Simulation summary

r2SCAN ΔSCF on r2SCAN+rVV10 geometries run on pristine monoclinic ZrO2(-111), surface Zr atom (bonded to 6 O, and to F of the adsorbate; 1.1 Å below the adsorbate-free surface's top heavy atom; one of 3 alike) beside intact adsorbed WF6, coverage 0.75 per nm² (remark: its lab check passed, but had no case like this; at best metastable, as a reacted form is lower; less sure for a transition metal in a compound) finished: ΔEB(Zr 3d5/2) relative to the substrate line = 0.22 eV, Zr 3d5/2 XPS shift due to initial-state effects, measured from the substrate's own peak = 0.09 eV, Zr 3d5/2 final-state shift vs. the substrate line = 0.13 eV